Computed values

Task: estimate the HSE06 result for interstitial H near the SiO2/Si0.75Ge0.25(110) interface, with the Si0.75Ge0.25 strained to Si (8.5 Å into the Si0.75Ge0.25 from interface 2, bonded to 2 Si at charge +1, bonded to 1 Si at charge -1) (remark: one site in one model; a metastable level; this method missed its lab check).
Answer: (0/-1) charge transition level above the a-SiO2 VBM 4.08 eV and trap level (0/-1) below EC of a-SiO2 3.39 eV

Task: estimate the HSE06 result for a Si dangling bond (backed by three C) near the interface of SiO2 on the polar faces of 4H-SiC (model 3) (0.7 Å into the 4H-SiC from interface 1, the Si face, (0001), of 4H-SiC against SiO2) (remark: one site in one model; this method failed its lab check).
Answer: (0/-1) charge transition level above the a-SiO2 VBM 5.35 eV and trap level (0/-1) below EC of a-SiO2 2.12 eV

Q: What does HSE06 give for an O vacancy in the interfacial region of orthorhombic Hf0.5Zr0.5O2(100) on amorphous SiO2 (0.3 Å into the orthorhombic Hf0.5Zr0.5O2 from interface 2, at a site bonded to 1 Hf + 1 Si + 1 Zr) (remark: one site in one model; a metastable level; the defect moves or rebonds away from this site; this method missed its lab check)?
A: The (+1/0) charge transition level above the a-SiO2 VBM is 3.69 eV and the trap level (+1/0) below EC of a-SiO2 is 3.78 eV.

Q: What does HSE06 give for a Si dangling bond (backed by two O and one Si) near the interface of SiO2 on Si(001) (model 2) (0.9 Å into the amorphous SiO2 from interface 1) (remark: one site in one model; one charge is only metastable; the defect moves or rebonds away from this site; a nearby site is lower; a lower state of another sort isn't counted; this method missed its lab check)?
A: The (+1/-1) charge transition level above the a-SiO2 VBM is 5.30 eV and the trap level (+1/-1) below EC of a-SiO2 is 2.18 eV.